Computed values

crystal & space group & case & theory & volume [Å³/atom] \\
\hline
tetragonal Si$_5$C$_3$Ge$_2$ & I$\bar{4}$m2 & at p = 3 GPa & GGA-PBE & 13.8 \\